Crystal & Space group & Case & Functional & Remark & Result & lab value \\
\hline
AuAg$_{2}$Te$_{2}$ & C2/m & - & PET-OMat-S (machine-learned potential) & - & formation enthalpy -0.03 eV/atom & - \\
Ge$_{4}$SiC$_{3}$ & P$\bar{6}$m2 & - & rev-vdW-DF2 & - & mean atomic volume 18.5 Å3/atom & - \\
ScAl2B5N8 & P3m1 & - & vdW-DF2 & - & mean atomic volume 12.1 Å3/atom & - \\
Sr$_{2}$CaSe$_{3}$ & Cmcm & - & GLLB-SC & - & calculated energy band gap 3.77 eV & - \\
AlB4N5 & I-4 & -3% uniaxial strain along [001] & GFN1-xTB (tight binding) & - & mean atomic volume 6.8 Å3/atom & - \\
HfSn$_{3}$S$_{7}$Se & R3m & -0.8% biaxial strain in the (0001) plane & PBEsol & - & hole effective mass (harmonic mean over directions) 0.854 mₑ; strain energy 0.916 meV per atom; average in-plane stress (tensile positive) -0.727 GPa & - \\
LaNiO$_{2}$ & R$\bar{3}$m & - & PBEsol+SOC & - & magnetization M 0.25 μB/atom & - \\
Na$_{2}$LiSbSe$_{4}$ & I$\bar{4}$ & - & HSE06 & - & formation enthalpy -0.84 eV/atom & - \\
SnZn$_{3}$ & Pm$\bar{3}$m & on the lattice of SnNi3 & WC & - & density of electronic states g(E) within roughly 0.2 eV on either side of the Fermi level 0.227 states/eV per atom; average Fermi velocity 17.18 10⁵ m/s & - \\
Pt8Li & I4/mmm & - & HSE06 & - & mean atomic volume 14.7 Å3/atom & - \\
YCo$_{2}$Zn & Pmma & - & SevenNet-0 (machine-learned potential) & - & minimum optical phonon frequency ω$_{min}$ at the Γ point (imaginary modes negative) 62.85 cm-1 & - \\
CoPd4In & Cmmm & on the lattice of AuPd4In & PBEsol & - & density of electronic states g(E) within roughly 0.2 eV on either side of the Fermi level 0.978 states/eV per atom; spin polarization ratio near the Fermi energy -61.03 %; VRH shear modulus G 41.85 GPa; E$_{Hill}$ 112.9 GPa; maximum spin magnetic moment on a single atom 1.948 μB; polycrystalline Poisson's ratio ν (Hill average) 0.349 & - \\
BaMoSe$_{3}$ & P6$_{3}$/mmc & at 2 GPa & MS1 & - & density of electronic states g(E) within roughly 0.2 eV on either side of the Fermi level 0.389 states/eV per atom; spin polarization ratio near the Fermi energy 64.83 %; maximum spin magnetic moment on a single atom 1.323 μB & - \\
KTlPb2Br6 & R3 & - & PBEsol & - & photon energy at which the absorption coefficient reaches 10 μm⁻¹ 2.901 eV; reflectance R at λ = 589 nm 19.02 %; refractive index at 589 nm 2.546; imaginary part of the refractive index at 589 nm 0.001; refractive index at 193 nm 1.171; imaginary part of the refractive index at 193 nm 1.302 & - \\
Sn$_{4}$SeS$_{3}$ & Pm & - & PBEsol & - & mean atomic volume 23.8 Å3/atom & - \\
MgTiFe$_{4}$ & F$\bar{4}$3m & - & SCAN+rVV10 & doubtful & magnetization M 1.09 μB/atom & - \\
YRu$_{2}$Cu$_{3}$ & P6/mmm & - & PBEsol & - & elastic stiffness coefficient c$_{33}$ 313.9 GPa; elastic stiffness coefficient c$_{44}$ 69.33 GPa; polycrystalline Poisson's ratio ν (Hill average) 0.328; longitudinal wave velocity of the polycrystalline aggregate 5.284 km/s; S-wave velocity of the polycrystalline material 2.676 km/s; Debye temperature from elastic constants 362.6 K & - \\
MgSc$_{3}$Ni$_{2}$ & P4/mmm & - & PET-OMat-S (machine-learned potential) & without LO-TO splitting & highest-frequency Γ mode without LO–TO splitting 269 cm-1 & - \\
Ba4Zn2N2AsP & Pm & - & HSE06 & - & calculated lowest direct bandgap 1.512 eV & - \\
Ni$_{3}$Ge & P6$_{3}$/mmc & - & r²SCAN+rVV10 & - & formation enthalpy -0.23 eV/atom & Ni3Ge (Pm-3m): formation enthalpy -117 kJ/mol \\
Pd$_{4}$NiAgSn$_{2}$ & P4/nmm & - & r2SCAN & - & formation enthalpy -0.34 eV/atom & - \\
SrLuF$_{5}$ & Immm & - & PBEsol & - & conduction-band effective mass 0.60 mₑ & - \\
NaBiW$_{2}$Se$_{8}$ & C2/m & - & sX-LDA & - & calculated lowest direct bandgap 0.300 eV & - \\
HfMo3S6Te2 & P3m1 & - & r²SCAN+D3(BJ) & - & calculated energy band gap 0.00 eV & - \\